DFT results

CuMoF6 (P-1)
functional: r2SCAN+U
net moment: 0.1 μB per atom

Rb2Ag2GeS4 (Fddd)
functional: r2SCAN+rVV10
net moment: 0.0 μB per atom

Na2CO2(C2O4) (P-1)
functional: PBE0
net moment: 0.0 μB per atom

CsNdTe2 (R-3m)
functional: r2SCAN+rVV10
remark: 4f moments left out
net moment: 0.0 μB per atom

Na3W2Mo2O12 (P4/mmm)
functional: r2SCAN meta-GGA
net moment: 0.0 μB per atom

CH3B3O3 (C2)
functional: DFT (PBE)
net moment: 0.0 μB per atom

MnCo (Pm-3m)
functional: DFT (PBE)
net moment: 2.0 μB per atom

GaAlP2 (Pmn21)
functional: r2SCANh
net moment: 0.0 μB per atom

Zr2Ru (I4/mcm)
functional: r2SCAN meta-GGA
net moment: 0.0 μB per atom

Sm3AgC (Pm-3m)
functional: r2SCAN meta-GGA
remark: 4f moments left out; the magnetic order is undecided
net moment: 0.2 μB per atom

W4O11Cl2 (P3m1)
functional: r2SCAN meta-GGA
net moment: 0.0 μB per atom

Na2S2O6 (sodium dithionate) (P321)
functional: r2SCAN meta-GGA
net moment: 0.0 μB per atom

ThPdPb (F-43m)
functional: r2SCAN meta-GGA
net moment: 0.0 μB per atom

Mo2O5 (Fddd)
functional: r2SCAN+U
net moment: 0.0 μB per atom

Li2Co5F12 (P-1)
functional: DFT (PBE)
net moment: 0.5 μB per atom

ErIr2In (P63/mmc)
functional: r2SCAN meta-GGA
remark: 4f moments left out
net moment: 0.0 μB per atom

SmMo2SiC (Cmcm)
functional: DFT (PBE)
remark: 4f moments left out
net moment: 0.0 μB per atom

Cs4CrAgAs3 (Pm)
functional: r2SCAN+rVV10
net moment: 0.0 μB per atom

LiSc2TaC2 (P63/mmc)
functional: r2SCAN meta-GGA
net moment: 0.1 μB per atom

B2 MnNi
functional: r2SCAN meta-GGA
net moment: 2.4 μB per atom

Nb4ReOs3 (Im-3m)
functional: DFT (PBE)
net moment: 0.0 μB per atom

TlLuSCl2 (Pnma)
functional: r2SCAN+rVV10
net moment: 0.0 μB per atom

Zr2Te3I (P21/m)
functional: r2SCAN+rVV10
net moment: 0.0 μB per atom

LaSi2 (Cmmm)
functional: r2SCAN meta-GGA
net moment: 0.0 μB per atom

La2Cu2Tl (Cmmm)
functional: DFT (PBE)
net moment: 0.0 μB per atom

K3RhO3 (P-1)
functional: r2SCAN meta-GGA
net moment: 0.0 μB per atom

WNiIr2 (P4/mmm)
functional: r2SCAN meta-GGA
net moment: 0.1 μB per atom

Rb2Ga4O7 (P-1)
functional: r2SCAN meta-GGA
net moment: 0.0 μB per atom

NiRuGa2 (Fm-3m)
functional: DFT (PBE)
net moment: 0.0 μB per atom

HfTa2B6 (P6/mmm)
functional: DFT (PBE)
net moment: 0.0 μB per atom

PdS2Cl6 (P-1)
functional: r2SCAN+rVV10
net moment: 0.0 μB per atom

KBa2SnS4Cl (I4/mcm)
functional: DFT (PBE)
net moment: 0.0 μB per atom